First-principles data

trigonal magnesium orthogermanate (P-3m1, #164), +1% biaxial strain in the (0001) plane; GGA-PBE; mean electron effective mass: 0.37 m_e